compound & case & functional & result \\
\hline
atomic S adsorbate on the Si-terminated PtSi (011) facet & axis convention b < a < c, θ(S) = 1.3 nm⁻², most favourable site & rev-vdW-DF2 & height of S above the clean surface's top atoms 1.58 Å; distance from S to the nearest Si 2.05 Å; Bader charge of S -0.92 e \\
atomic S on the Ni-terminated δ-Ni2Si(100) surface & axis convention b < a < c, θ(S) = 1.9 nm⁻², most favourable site & rev-vdW-DF2 & height of S above the clean surface's top atoms 1.26 Å; distance from S to the nearest Ni 2.17 Å; distance from S to the nearest Si 2.34 Å; Bader charge of S -0.63 e \\